First-principles data

formula  space group  system  theory  remark  result
ML MoS₂:O (O in place of S, 2.9 per nm²)  -  recoil ejection of Mo from the surface, outward kick perpendicular to the surface on the Mo atom (4 Mo-S plus 2 Mo-O surface bonds, 1.66 Å below the top atom), 1.40 nm² supercell at 0 K  HSE06 on r2SCAN geometries  not checked against measurements  frozen-atom removal energy (to take neutral Mo far away with every atom frozen) 14.10 eV
MoP  P-6m2  cleavage on the (10-10) plane, WC-type structure, cut between atomic planes 1.87 Å apart, with P outermost on one side and Mo on the other, reconstructed in a cell of 6.36 × 6.47 Å  r2SCAN+rVV10 on r2SCAN geometries  not checked against measurements; r2SCAN probably overstates the clean faces' magnetism  relaxed work of separation (both faces together, for the lowest structure found in r2SCAN) 4.60 J/m²
B diffusion along the coincidence interface of W(001) with TiN(001)  -  periodic interface cell with 8:9 surface cells, 45° between the lattices, TiN strain -0.2% × -0.2%  RPBE  the same calculation in r2SCAN missed its lab check; an idealized interface  energy of the substitutional B above the most stable state of B there 0.90 eV; energy of the interstitial B above the most stable state of B there 0.00 eV
the aqueous cleavage of the Si-Si bond of SiH2F-SiH3 (a cluster model of silicon) by HF with H3O⁺  -  3 further explicit waters, etchant at 1 mol/L, its parts already together, associative path  LC-ωPBE-D3(BJ)/SMD//B3LYP-D4  this method missed its lab check; the change with temperature is unreliable  log10 of the Eyring rate per bond in s⁻¹ (80 °C, 1 mol/L of preassociated etchant) -8.3